Simulation summary

Compound, Symmetry, System, Theory, Result
Hf2RuPdBi2, I-42d, "(010) surface, 4.5 Å film", PBEsol, mean distance to the nearest neighbour 2.597 Å; distance between the film's outermost nuclei 3.095 Å; shortest distance between two atoms 2.397 Å
InPdPtY, -, "(110) surface slab, about 12 Å thick, with Al for the outermost In", PBEsol, mean distance to the nearest neighbour 2.732 Å; height between the outermost atoms 9.737 Å; distance from a replaced site to the nearest atom of the rest of the film 2.585 Å